When the reaction HfCp(NMe2)3 → C11H22HfN3* + H* (by C-H scission; HfCp(NMe2)3 = (cyclopentadienyl)tris(dimethylamido)hafnium) at a full inhibitor layer of methanethiol (bound by MeSH → CH3S* + ½ H2; 6.1 per nm²) on bare Cu(111) (1.48 nm² cell) is calculated with r2SCAN+rVV10 (remark: the inhibitors move aside, over an unknown barrier), the partial charge of the reacting Cu atom at the transition state from Bader analysis is 0.14 e, the partial charge of the reacting C atom at the transition state from Bader analysis is 0.55 e and the partial charge of the reacting H atom at the transition state from Bader analysis is -0.20 e.